{"compound": "4H-silicon carbide", "system": "pair made of a vanadium atom occupying a silicon lattice site and an arsenic atom occupying a silicon lattice site, 4H polytype, charge 0, spin 1, on the hexagonal site of Si and the quasi-cubic site of Si, about Cs symmetry, nucleus: Si with 4 C at 1.83 to 1.91 Å, 3.1 Å from the atom with the most spin, mean of 2 alike", "method": "r2SCAN on HSE06 geometries", "net spin on the atom (in its Voronoi cell) [electrons]": 0.010}